| Compound | System | Theory | Remark | Energy of the transition state less that on the clean surface, both relative to the gas [eV] |
|---|---|---|---|---|
| HCOOH* → HCO* + OH* over Ru(10-15) precovered with 1,3-cyclohexadiene at 1.2 nm⁻² | 1.69 nm² cell, chd: 1,3-cyclohexadiene | r2SCAN+rVV10//rev-vdW-DF2 | the same calculation in rev-vdW-DF2 missed its lab check on clean surfaces' barriers; the clean surface's cell may differ in width | 0.23 |
| N2O* → NO* + N* on Rh(111) with 2.5 Me-amd per nm² | 1.57 nm² cell, Me-amd: N,N'-dimethylacetamidinate | RPBE//rev-vdW-DF2 | the clean surface's cell may differ in width | -0.03 |
| reaction Mo(CH2CHCH2)Cp(CO)2* → Mo(CH2CCH2)Cp(CO)2* + H* on Mo(321) precovered with 10.8 NH per nm² | periodic surface cell of 1.67 square nanometres | RPBE//rev-vdW-DF2 | the clean surface was searched harder than the layer; it binds differently on the clean surface | 4.10 |
| CH3OH* → CH2OH* + H* on Ir(211) at a MeCp precoverage of 1.6 nm⁻² | periodic surface cell of 1.82 square nanometres | optB88-vdW//rev-vdW-DF2 | the same calculation in rev-vdW-DF2 missed its lab check on clean surfaces' barriers; the clean surface's cell may differ in width | 0.24 |